DFT results

r²SCAN gives ordered Ba$_{0.5}$Sr$_{1.5}$CuO$_3$ (space group No. 5) a ΔH$_f$ of -2.29 eV atom⁻¹.
DFT-LDA predicts that Zr$_6$PtPd (space group No. 139) (remark: doubtful: it includes the strain energy of another functional's geometry) has a ΔH$_f$ of -0.45 eV atom⁻¹.
r²SCAN gives Ti$_2$RuB$_2$ (space group No. 127) a ΔH$_f$ of -0.96 eV atom⁻¹.
HSE gives Sr$_2$CdPAs (space group No. 36) a ΔH$_f$ of -1.06 eV atom⁻¹.
SevenNet-0 (machine-learned potential) predicts that cubic cobalt diselenide has a ΔH$_f$ of -0.29 eV atom⁻¹. When CoSe2 (Pa-3) is measured, the formation enthalpy is -105.5 kJ/mol (298.15 K, selected mean of calorimetric and electrochemical cell values).
SOGGA predicts that Sr$_2$CaAg$_3$ (space group No. 164) (remark: doubtful: it includes the strain energy of another functional's geometry) has a ΔH$_f$ of -0.17 eV atom⁻¹.
r²SCAN predicts that CoRh$_2$Se$_2$S$_2$ (space group No. 74) has a ΔH$_f$ of -0.46 eV atom⁻¹.
HSE gives Ni$_9$GeSb$_2$ (space group No. 123) a ΔH$_f$ of -0.18 eV atom⁻¹.
r2SCAN+SOC gives MgCu$_2$In (space group No. 225) (remark: doubtful: it includes the strain energy of another functional's geometry) a ΔH$_f$ of -0.09 eV atom⁻¹.
r2SCAN+rVV10 predicts that Ti$_8$Ni$_2$CuAg (space group No. 139) has a ΔH$_f$ of -0.18 eV atom⁻¹.
GGA-PBEsol predicts that Mn$_9$SiGe$_2$ (space group No. 164) has a ΔH$_f$ of -0.12 eV atom⁻¹.
PET-OMat-S (machine-learned potential) predicts that SrAg2SiTe3Se (space group P1) has a ΔH$_f$ of -0.54 eV atom⁻¹.
PET-OMat-S (machine-learned potential) gives LaY$_2$Mn$_4$Sn$_4$ (space group No. 71) a ΔH$_f$ of -0.34 eV atom⁻¹.
GGA-PBEsol predicts that triclinic RbK2Br3 (space group P1) has a ΔH$_f$ of -1.83 eV atom⁻¹.
r2SCAN+D3(BJ) predicts that a sheet of HfSnSSe3 (space group Pm) (1 layer) has a ΔH$_f$ of -0.93 eV atom⁻¹.
r2SCAN-L predicts that BaSrCu$_3$O$_5$ (space group No. 38) (remark: doubtful: it includes the strain energy of another functional's geometry) has a ΔH$_f$ of -1.61 eV atom⁻¹.
AM05 gives BaSrSn4O6 (space group Amm2) (remark: doubtful: it includes the strain energy of another functional's geometry) a ΔH$_f$ of -1.80 eV atom⁻¹.
r2SCAN+rVV10 gives Zr4OsRu3Fe4Sn4 (space group P-43m) a ΔH$_f$ of -0.31 eV atom⁻¹.
r²SCAN predicts that Mg$_8$Pt$_2$Ni (space group No. 12) has a ΔH$_f$ of -0.44 eV atom⁻¹.
GGA-PBEsol gives Ni$_2$Cu$_3$AlIn$_4$ (space group No. 8) a ΔH$_f$ of -0.15 eV atom⁻¹.
r²SCAN predicts that RbSc$_5$Te$_8$ (space group No. 12) has a ΔH$_f$ of -1.48 eV atom⁻¹.
BEEF-vdW predicts that CoNiZn$_2$ (space group No. 225) (remark: doubtful: it includes the strain energy of another functional's geometry) has a ΔH$_f$ of -0.08 eV atom⁻¹.
SOGGA gives ordered Mg$_{0.5}$Cd$_{0.5}$Te$_{0.5}$S$_{0.5}$ (space group No. 8) a ΔH$_f$ of -0.70 eV atom⁻¹.
r²SCAN gives Zr3CoRuSn3 (space group P-62c) a ΔH$_f$ of -0.46 eV atom⁻¹.